First-principles data

[SOGGA] ZrGeO4 (I41/a), La substituting for Zr, 1 in 4: net spin magnetisation per cell = 0.999 μ_B, highest spin moment of any atom = 0.118 μ_B
[PBEsol] tetragonal AmOCl (P4/nmm), neutral chlorine vacancy, 24-atom simulation cell: net spin magnetisation per cell = 49 μ_B, highest spin moment of any atom = 5.445 μ_B
[mTASK] rhombohedral InAl₃P₄ (R3m), neutral aluminum vacancy (site 1 of 3), 32-atom simulation cell (remark: doubtful: the moment doesn't fit the electron count, so bands are partly filled on this k-mesh): net spin magnetisation per cell = 1.517 μ_B, highest spin moment of any atom = 0.271 μ_B
[LDA] orthorhombic Mg₃V₂O₈ (Cmce), bismuth atom occupying a magnesium lattice site (site 2 of 2), on 1 of 6 sublattice sites: net spin magnetisation per cell = 1 μ_B, highest spin moment of any atom = 0.407 μ_B
[r²SCAN] In₂Ga₄Te₅Se, antimony atom occupying a tellurium lattice site (site 3 of 5) in a sheet, on 1 of 15 sublattice sites (remark: doubtful): net spin magnetisation per cell = 0.500 μ_B, highest spin moment of any atom = 0.138 μ_B
[r2SCAN+D3(BJ)] In2GaSe2S (P3m1), P substituting for Se (site 2 of 4), 1 in 16: net spin magnetisation per cell = 1 μ_B, highest spin moment of any atom = 0.278 μ_B
[r2SCAN+D4] Mg2ZnS3 (Cc), Bi substituting for Mg (site 2 of 2), 1 in 12: net spin magnetisation per cell = 1 μ_B, highest spin moment of any atom = 0.303 μ_B
[r2SCAN+rVV10] Hf2TiSnS8 (P3m1), neutral S vacancy (site 4 of 8), 36-atom cell: net spin magnetisation per cell = 1.949 μ_B, highest spin moment of any atom = 0.531 μ_B
[r2SCAN+rVV10] monoclinic Cs₂Pb₂STe₂ (C2/m), neutral lead antisite on the sulfur site, 28-atom simulation cell (remark: doubtful: it relaxed to a cell whose proportions differ from the given one's by over 8%): net spin magnetisation per cell = 2 μ_B, highest spin moment of any atom = 0.659 μ_B
[rVV10] alpha-cristobalite SiO2 (P41212), Pt substituting for Si, 1 in 8: net spin magnetisation per cell = 2 μ_B, highest spin moment of any atom = 0.917 μ_B
[PBEsol] monoclinic Na₂TlInS₄ (P2/m), neutral sodium vacancy (site 2 of 2), 32-atom simulation cell (remark: doubtful: the moment doesn't fit the electron count, so bands are partly filled on this k-mesh): net spin magnetisation per cell = 0.540 μ_B, highest spin moment of any atom = 0.055 μ_B
[LDA] hexagonal SnGe₂C (P6̄m2), neutral tin vacancy, 32-atom simulation cell (remark: doubtful: the moment doesn't fit the electron count, so bands are partly filled on this k-mesh): net spin magnetisation per cell = 0.745 μ_B, highest spin moment of any atom = 0.080 μ_B
[PBEsol] stannite Cu₂CdSiTe₄ (I4̄2m), antimony atom occupying a cadmium lattice site, on 1 of 4 sublattice sites (remark: doubtful): net spin magnetisation per cell = 0.160 μ_B, highest spin moment of any atom = 0.041 μ_B
[r²SCAN] post-perovskite MgGeO₃ (Cmcm), tantalum atom occupying a magnesium lattice site, on 1 of 6 sublattice sites: net spin magnetisation per cell = 0.999 μ_B, highest spin moment of any atom = 0.275 μ_B
[CAM-B3LYP] YScN2 (C2), neutral Sc vacancy (site 3 of 3), 36-atom cell (remark: doubtful): net spin magnetisation per cell = 3 μ_B
[BEEF-vdW] tetragonal GdZnAsO (P4/nmm), neutral zinc vacancy, 32-atom simulation cell (remark: doubtful): net spin magnetisation per cell = 55.7 μ_B, highest spin moment of any atom = 6.739 μ_B